formula & space group & system & method & result \\
\hline
tetragonal ordered In$_{0.8}$Al$_{0.2}$P$_{0.2}$Sb$_{0.8}$ & I-4m2, tetragonal & - & r2SCAN & lowest optical phonon at the zone centre (negative if imaginary) 37.30 cm⁻¹; mean lattice thermal conductivity at 300 K 11.91 W/(m K); lattice thermal conductivity across the c axis at 300 K 13.72 W/(m K); mean lattice thermal conductivity at 300 K with a single isotope of each element 11.99 W/(m K) \\
Ni2B & C2/m & - & PET-OMat-S (machine-learned potential) & lowest optical phonon at the zone centre (negative if imaginary) 173.3 cm⁻¹ \\
orthorhombic Mo-Al compound MoAl$_{2}$ & Cmmm, orthorhombic & - & PBEsol & lowest optical phonon at the zone centre (negative if imaginary) 140.1 cm⁻¹ \\
Ba2ScVO6 & Fm-3m & - & PET-OMAD-S (machine-learned potential) & lowest optical phonon at the zone centre (negative if imaginary) 111.8 cm⁻¹; mean lattice thermal conductivity at 300 K 3.823 W/(m K); mean lattice thermal conductivity at 300 K with a single isotope of each element 3.828 W/(m K) \\
orthorhombic indium gallium aluminum antimonide InGa$_{3}$Al$_{2}$Sb$_{6}$ & Pmm2, orthorhombic & - & PET-OMAD-S+D3(BJ) (machine-learned potential) & lowest optical phonon at the zone centre (negative if imaginary) 34.17 cm⁻¹; mean lattice thermal conductivity at 300 K 10.20 W/(m K); mean lattice thermal conductivity at 300 K with a single isotope of each element 10.29 W/(m K) \\
K2TiH6 & P-62m & on the lattice of K2HfH6 & PBEsol & lowest optical phonon at the zone centre (negative if imaginary) 72.85 cm⁻¹; mean electronic relative permittivity 4.328; long-wavelength refractive index (mean over directions) 2.080; birefringence (extraordinary less ordinary index) 0.447 \\
rhombohedral lithium magnesium hydride LiMgH$_{3}$ & R3c, rhombohedral & +1.5% shear, axes [11-20] and [1-100] & r2SCAN & lowest optical phonon at the zone centre (negative if imaginary) 202.5 cm⁻¹; mean electronic relative permittivity 3.605; long-wavelength refractive index (mean over directions) 1.899 \\
defect chalcopyrite MnGa$_{2}$Se$_{4}$ & - & (001) biaxial strain, ε$_{∥}$ = -3.6%, ε$_{⊥}$ = 0 & HSE06 & lowest optical phonon at the zone centre (negative if imaginary) 74.31 cm⁻¹ \\